Calculated properties

| crystal | space group | system | method | density of states within about 0.4 eV of the Fermi level [states/eV per atom] |
|---|---|---|---|---|
| tetragonal HfZr2C3 | I4/mmm | - | MS0 | 0.135 |
| tetragonal MgY2Ag5 | I4/mmm | Zr dopant on an Y site (Zr(Y)), 1 of 8 replaced | PBEsol | 0.611 |
| V12RuGe3 | Pmmm | neutral V vacancy (site 3 of 5), 32-atom cell | HSE12 | 0.551 |
| triclinic LaAg9Zn3 | P-1 | - | vdW-DF-cx | 0.404 |